{"formula": "DyZr2N3", "sg": "P-3m1", "xc": "PET-OMat-S (machine-learned potential)", "formation energy per atom [eV/atom]": -1.82}
{"formula": "NbO", "sg": "Pm-3m", "xc": "SOGGA11", "remark": "without LO-TO splitting", "highest-frequency Γ mode without LO–TO splitting [1/cm]": 456}
{"formula": "Sn3Si2", "sg": "Imm2", "xc": "GFN1-xTB (tight binding)", "remark": "without LO-TO splitting", "highest-frequency Γ mode without LO–TO splitting [1/cm]": 426}
{"formula": "MoRu2Ag", "sg": "P4/mmm", "xc": "HSE06", "remark": "doubtful: it includes the strain energy of another functional's geometry", "formation energy per atom [eV/atom]": 0.40}